crystal & space group & system & measured & theory & result \\
\hline
calcium antimonide & Ia-3 & - & - & DFT (r2SCAN) & r2SCAN-BTE phonon thermal conductivity at 300 K, maximised over all directions 2.34 W m-1 K-1 \\
sodium orthoantimonate & P2/c & - & - & r2SCAN+rVV10 & r2SCAN-BTE phonon thermal conductivity at 300 K, maximised over all directions 4.75 W m-1 K-1; gain in phonon thermal conductivity at 300 K on removing isotope scattering (r2SCAN with a dispersion correction) 0.13 % \\
zinc-blende GaAs & F-43m & - & - & DFT (r2SCAN) & r2SCAN-BTE phonon thermal conductivity at 300 K, maximised over all directions 44.31 W m-1 K-1 \\
CsLaSe$_2$ & R-3m & - & - & DFT (r2SCAN) & r2SCAN-BTE phonon thermal conductivity at 300 K, maximised over all directions 2.38 W m-1 K-1 \\
SbO(PO$_4$) & C2/c & - & - & DFT (r2SCAN) & r2SCAN-BTE phonon thermal conductivity at 300 K, maximised over all directions 8.98 W m-1 K-1 \\
CdI2-type SiS2 & P-3m1 & - & - & r2SCAN+rVV10 & r2SCAN-BTE phonon thermal conductivity at 300 K, maximised over all directions 35.60 W m-1 K-1 \\
δ′-SrSiO3 & P21/c & - & - & DFT (r2SCAN) & r2SCAN-BTE phonon thermal conductivity at 300 K, maximised over all directions 2.50 W m-1 K-1 \\
scheelite-type sodium pertechnetate & I4$_1$/a & - & - & DFT (r2SCAN) & r2SCAN-BTE phonon thermal conductivity at 300 K, maximised over all directions 0.92 W m-1 K-1 \\
Li2MgCl4 & Imma & - & - & DFT (r2SCAN) & r2SCAN-BTE phonon thermal conductivity at 300 K, maximised over all directions 3.08 W m-1 K-1 \\
CuAu-ordered copper indium sulfide & P-4m2 & temperature: 300 & CuInS2 (chalcopyrite, I-42d): thermal conductivity 0.037 W/(cm K), or 3.7 W/(m K) & DFT (r2SCAN) & r2SCAN-BTE phonon thermal conductivity at 300 K, maximised over all directions 10.06 W m-1 K-1; isotropic average of the lattice thermal conductivity tensor at 300 K without isotopic disorder (phonon Boltzmann equation, r2SCAN meta-GGA) 9.63 W m-1 K-1; fractional four-phonon contribution to the inverse lifetime of heat-carrying phonons at 300 K from Boltzmann transport theory at the r2SCAN level 22.5 %; phonon mean free path at 50% cumulative lattice thermal conductivity at 300 K (BTE, r2SCAN) 179.4 nm; a-axis lattice thermal conductivity at 300 K (r2SCAN, phonon BTE) 10.06 W m-1 K-1; b-axis lattice thermal conductivity at 300 K from the Boltzmann transport equation with r2SCAN 10.06 W m-1 K-1 \\
CdGa$_2$SnAs$_4$ & I-42m & - & - & r2SCAN+rVV10 & r2SCAN-BTE phonon thermal conductivity at 300 K, maximised over all directions 12.26 W m-1 K-1 \\
rock-salt SrO & Fm-3m & - & - & r2SCAN+rVV10 & r2SCAN-BTE phonon thermal conductivity at 300 K, maximised over all directions 15.69 W m-1 K-1 \\
CuAu-ordered copper gallium disulfide & P-4m2 & - & - & DFT (r2SCAN) & r2SCAN-BTE phonon thermal conductivity at 300 K, maximised over all directions 13.32 W m-1 K-1 \\
hexagonal gallium(II) telluride & - & - & - & r2SCAN+rVV10 & r2SCAN-BTE phonon thermal conductivity at 300 K, maximised over all directions 17.92 W m-1 K-1 \\
Mg2Si2As3P & C2 & - & - & DFT (r2SCAN) & r2SCAN-BTE phonon thermal conductivity at 300 K, maximised over all directions 18.30 W m-1 K-1; r2SCAN gain in phonon thermal conductivity at 300 K with all elements monoisotopic 1.0 % \\
scheelite-type calcium molybdate & I4$_1$/a & - & - & DFT (r2SCAN) & r2SCAN-BTE phonon thermal conductivity at 300 K, maximised over all directions 3.58 W m-1 K-1 \\